DFT results

[r²SCAN] monoclinic BiSbWO6 [Cm] (remark: doubtful: it includes the strain energy of another functional's geometry): energy of mixing from Bi2WO6 and Sb2WO6 in the C2/m structure = 6.024 meV/atom